- vacancy of O at the head-to-tail 90° domain wall on (101) in tetragonal PbTiO3, charge: +2, defect position (nonpolar parent cell): (0, 0.5, 0.5), domain-wall area per defect: 89 Å²: r²SCAN on r²SCAN+rVV10 geometries (remark: not checked against measurements; the periodic cell distorts the wall's potential step; uncorrected for its images' field, which can attract the wall) binding energy to the wall (positive if they attract) 0.067 eV, size of its energy difference between the two domains 0.264 eV
- La substituting for Hf paired with an O vacancy at the 180° domain wall on (110) in polar orthorhombic (Pca2₁) Hf0.5Zr0.5O2, tetragonal pattern flipped across the wall, polar layers lined up, alternating cation planes stacked along c, complex in the +1 charge state occupying (0, 0, 0) and (0.25, -0.25, 0.25) of the nonpolar parent structure, 3-coordinated oxygen site, one complex every 74 Å² of wall: LDA on r²SCAN+rVV10 geometries (remark: not checked against measurements; the defect changes its form as the wall passes; a layer can be half reversed, so the wall's places are only nominal; uncorrected for its images' field, which can attract the wall) binding energy to the wall (positive if they attract) 0.972 eV
- a vacancy of O at the 180° domain wall on (100) in polar orthorhombic (Pca21) Hf0.5Zr0.5O2, with the tetragonal pattern kept and the polar layers in register, cations ordered in planes that alternate along c, charge +2, defect at (0.25, 0.25, 0.25) of the non-polar parent's cell, 4-fold O site, one defect per 51 Å² of wall: HSE06 on r²SCAN+rVV10 geometries (remark: not checked against measurements; the periodic cell distorts the wall's potential step; the wall slides freely from some places; the fixed cell favours places midway through a step; uncorrected for its images' field, which can attract the wall) binding energy to the wall (positive if they attract) 0.495 eV
- wurtzite AlN with Sc on an Al site paired with a vacant N site at the 180° domain wall on (11-20), armchair polarity inversion boundary, defect pair with q = +1 at (0.333, 0.667, 0) and (0.333, 0.667, -0.5) in nonpolar parent coordinates, areal pair density 1/(107 Å²): r²SCAN on r²SCAN+rVV10 geometries (remark: not checked against measurements; uncorrected for its images' field, which can attract the wall) binding energy to the wall (positive if they attract) 0.157 eV, size of its energy difference between the two domains 0.214 eV